| Crystal | Symmetry | Theory | Remark | Energy of mixing ΔE_mix (reference states: Y3AlO6 and In3AlO6, both in space group R3) [meV atom⁻¹] |
|---|---|---|---|---|
| Y2InAlO6 | R3 | SCAN | doubtful: it includes the strain energy of another functional's geometry | -28.13 |
| YIn2AlO6 | R3 | DFT-r2SCAN | - | 14.37 |